First-principles data

argutite (GeO₂), iridium substitutional on germanium
functional: HSE06
d_min(Ir–O), q = +1: 1.92 Å
magnitude of the Ir displacement from its lattice site for defect charge +1: 0.01 Å
d_min(Ir–O), q = 0: 1.94 Å
magnitude of the Ir displacement from its lattice site for defect charge 0: 0.01 Å
d_min(Ir–O), q = -1: 2.00 Å
magnitude of the Ir displacement from its lattice site for defect charge -1: 0.00 Å

ceria (CeO₂), iridium substitutional on cerium
functional: HSE06
remark: this charge state isn't settled
d_min(Ir–O), q = +7: 1.84 Å
magnitude of the Ir displacement from its lattice site for defect charge +7: 0.59 Å
d_min(Ir–O), q = +6: 1.86 Å
magnitude of the Ir displacement from its lattice site for defect charge +6: 0.55 Å
d_min(Ir–O), q = +4: 1.86 Å
magnitude of the Ir displacement from its lattice site for defect charge +4: 0.33 Å